Simulation summary

crystal & space group & system & theory & remark & result & measured \\
\hline
FePtMn2 & F-43m & - & WC & - & density of states within about 0.2 eV of the Fermi level 1.079 states/eV per atom; mean Fermi velocity 1.831 10⁵ m/s; spin polarisation near the Fermi level 42.14 %; largest spin moment on one atom 2.946 μB & - \\
Hf2WSiC4 & P3m1 & at a pressure of 2 GPa & r2SCAN & - & density of states within about 0.2 eV of the Fermi level 0.360 states/eV per atom & - \\
CsTlBr3 & Pm-3m & [110] axis strained uniaxially by +3% & PBE & - & density of states within about 0.2 eV of the Fermi level 0.245 states/eV per atom; energy relative to the unstrained cell 1.671 meV/atom; uniaxial stress, positive in tension 0.464 GPa & - \\
FePd & R-3m & at a pressure of 1.5 GPa & AM05 & - & density of states within about 0.2 eV of the Fermi level 0.855 states/eV per atom; mean Fermi velocity 3.858 10⁵ m/s; spin polarisation near the Fermi level -67.19 %; largest spin moment on one atom 2.836 μB; enthalpy relative to the CsCl type structure -74.35 meV/atom & FePd (CuAuI type, P4/mmm) at ambient pressure: ordered moment = 2.85 μB (for Fe) \\
PtPd5 & Pmmm & - & PBE & - & density of states within about 0.2 eV of the Fermi level 2.087 states/eV per atom & - \\
Sr2TiRuO6 & I4/m & +2.4% equibiaxial strain in (001) & LDA & - & density of states within about 0.2 eV of the Fermi level 0.389 states/eV per atom; spin polarisation near the Fermi level -27.24 %; largest spin moment on one atom 1.129 μB & - \\
FeCo & Pm-3m & on the lattice of FePd & PBE & doubtful & density of states within about 0.2 eV of the Fermi level 0.562 states/eV per atom; spin polarisation near the Fermi level -43.66 % & - \\
SnSi2Ge3 & P3m1 & +1% equibiaxial strain in (0001) & PBEsol & - & density of states within about 0.2 eV of the Fermi level 0.049 states/eV per atom; energy relative to the unstrained cell 2.135 meV/atom; mean in-plane stress, positive in tension 1.475 GPa & - \\